With DD-RSH-CAM, we obtain for a Nb atom occupying a C lattice site in 4H-SiC (P63mc, no. 186) (at the 2a Wyckoff position with 4 Si nearest neighbours, average distance 1.89 Å) (remark: a further charge may be stable) a highest stable charge of 3 e and a lowest stable charge of -1 e.